First-principles data

Formula; Symmetry; System; Functional; Remark; Result
SrGeTeO6; P312; O vacancy defect; r2SCAN with HSE06 band edges; further charges may be stable; "zero phonon line (electron capture at charge +1) 2.67 eV; relaxation energy (electron capture at charge +1) 1.39 eV; mean phonon energy (electron capture at charge +1) 56 meV; lower bound on the Huang Rhys factor (electron capture at charge +1) 24.6; classical barrier to nonradiative capture (electron capture at charge +1) 0.30 eV; emission peak if radiative (electron capture at charge +1) 1.28 eV"
HfZrO4; P21; Hf vacancy; HSE; further charges may be stable; "transition level above valence band (+2/+1) 0.17 eV; transition level below conduction band (+2/+1) 5.56 eV; transition level above valence band (+1/0) 1.17 eV; transition level below conduction band (+1/0) 4.56 eV; transition level above valence band (0/-1) 1.68 eV; transition level below conduction band (0/-1) 4.06 eV"
BaTe2; I4/mcm; N substitutional on Te; r2SCAN+rVV10 with HSE06 band edges; -; "zero phonon line (electron capture at charge 0) 0.88 eV; relaxation energy (electron capture at charge 0) 0.44 eV; mean phonon energy (electron capture at charge 0) 25 meV; classical barrier to nonradiative capture (electron capture at charge 0) 0.11 eV; emission peak if radiative (electron capture at charge 0) 0.44 eV; emission width at 300 K (electron capture at charge 0) 0.37 eV"
fluorite CaF2; -; H at an interstitial site complexed with a F vacancy defect; HSE; -; "metastable transition level above valence band (+2/+1) 6.02 eV; metastable transition level below conduction band (+2/+1) 3.43 eV"